grain boundary diffusion of Hf along the Σ5 (210)[001] symmetric tilt grain boundary in fcc Rh; DFT-PBEsol (remark: the same calculation in r2SCAN missed its lab check; may depend on the cell's width); migration energy of the substitutional hafnium–rhodium vacancy complex along [001]: 2.15 eV; diffusion barrier of the Hf interstitial or interstitialcy along [1-20]: 2.26 eV